{"compound": "MoAsP", "space_group": "Cmc21", "method": "r2SCAN", "net moment [μB/atom]": 0.0}
{"compound": "rubidium nickel telluride Rb2NiTe2", "space_group": "Immm", "method": "r2SCAN", "volume [Å³/atom]": 34}
{"compound": "lead mercury telluride Pb4HgTe5", "space_group": "P3m1", "method": "r2SCAN+rVV10", "static permittivity": 56}
{"compound": "La2Ga2Br", "space_group": "P63/mmc", "method": "r2SCAN+rVV10", "volume [Å³/atom]": 26}